Simulation summary

[DFT-PBEsol] Ag2SbAlTe4 (I-4), Zn at the Ag position (site 2 of 2), 1 in 10: energy of substitution = 0.07 eV
[DFT-PBEsol] ordered In0.75Al0.25P0.5As0.5 (C2), neutral Al-on-As antisite defect, 32-atom cell (remark: doubtful): net spin magnetization integrated over the cell = 0.206 μ_B, largest single-site spin moment (m_max) = 0.037 μ_B